* BaPb9W10O40 (space group I-4): DFT-r2SCAN volume per atom 15.2 Å^3/atom
* KGdCu2O4 (space group P4/mmm): r²SCAN+U+rVV10 volume per atom 13.0 Å^3/atom